Calculated properties

optB88-vdW//rev-vdW-DF2 predicts that the reaction 1/2 [Al(CH3)2Cl]2(g) + 1/4 [CuCl]4(g) → Cu(s) + Al(CH3)Cl2(g) + CH3(g) (remark: this method missed its lab check, putting depositions too far uphill) has an electronic reaction energy of 1.30 eV, a reaction free energy with each gas at 1 bar (200 °C) of 0.30 eV, a reaction free energy with each gas at 1 bar (300 °C) of 0.12 eV and a reaction free energy with each gas at 1 bar (400 °C) of -0.06 eV.